Q: What does DFT-LDA give for cubic GeF2 [Fm-3m, cubic] (remark: doubtful: it includes the strain energy of another functional's geometry)?
A: The total-energy difference E − E_P212121 is 138.8 meV atom⁻¹.

Q: What does PET-MAD-S 1.6 (machine-learned potential) give for monoclinic NbW2SiGe5 [Cm, monoclinic]?
A: The VRH shear modulus G is 139.2 GPa, the E_VRH is 324.7 GPa, the Poisson's ratio (Voigt–Reuss–Hill average) is 0.167, the polycrystalline longitudinal sound velocity is 5.789 km/s, the polycrystalline shear wave velocity is 3.662 km/s and the θ_D^el is 484.8 K.

Q: What does PET-MAD-S 1.6 (machine-learned potential) give for monoclinic Pt4SiHf3 [Pm, monoclinic]?
A: The frequency of the lowest Γ-point optical mode (negative values denote imaginary frequencies) is 45.16 cm-1.

Q: What does DFT-LDA give for CuAu-I ordered Ga0.5In0.5As (+1% biaxial strain in the (001) plane, other dimensions held)?
A: The frequency of the lowest Γ-point optical mode (negative values denote imaginary frequencies) is 57.99 cm-1.

Task: estimate the DFT (PBE) result for MgGeO3 [C2/m] (+3% biaxial strain in the (001) plane, other dimensions held) (remark: doubtful).
Answer: orientationally averaged effective hole mass (harmonic average) 5.546 m_0

Task: estimate the PBE+U result for orthorhombic Ba3CoNbO7 [Aea2, orthorhombic].
Answer: lattice parameter a 5.730 Å, b-axis lattice constant 5.730 Å and lattice parameter c 22.73 Å

Task: estimate the rVV10 result for face-centered cubic Au.
Answer: bulk modulus B_0 131 GPa
Experiment gives it a bulk modulus of 165 GPa (typical value).

Q: What does DFT (PBE) give for rhombohedral LaNdH6 [R-3m, rhombohedral] (-2% uniaxial strain along [11-20])?
A: The maximum atom-resolved spin moment is 2.929 μ_B, the strain energy is 1.481 meV atom⁻¹ and the uniaxial stress (+ tensile, − compressive) is -2.173 GPa.